Computed values

Rb3TbF6 [I4/mmm] was studied in DD-r2SCANH (remark: 4f levels left out), where its calculated band gap equals 10.82 eV.